When the lithium copper sulfide LiCuS [P-42m] is calculated with DFT-r2SCAN, the computed band-gap energy is 1.10 eV. In the lab, LiCuS (phase not stated) shows an optical gap of 2.0 eV (indirect transition assumed, sputtered film, optical transmission and reflection).
We ran DFT-PBE on BaSrRuO4 [I4mm] (-1.5% biaxial strain in the (001) plane) and found that its computed band-gap energy is 0.00 eV.
We ran DFT-PBEsol on the lithium iron nitride Li3FeN2 [Ibam] (uniaxially strained by -1.2% along [010]) and found that its computed band-gap energy is 0.00 eV.
We ran DFT (LDA) on CrPtTe4 [P2/m] (at 2 GPa) and found that its computed band-gap energy is 0.00 eV.
We ran PBE0@PBE on KNO2 [Cm] and found that its computed band-gap energy is 5.25 eV.
We ran MS2 on Ba3Mg2Bi3 [P-4m2] and found that its computed band-gap energy is 0.00 eV.
We ran rev-vdW-DF2 on PdPtSe2 [R3m] (on the lattice of PdPtTe2) and found that its computed band-gap energy is 0.00 eV.
We ran DFT-PBE on Cu2Sb-type Mn2Sb (-2.4% biaxial strain parallel to (001)) and found that its computed band-gap energy is 0.00 eV.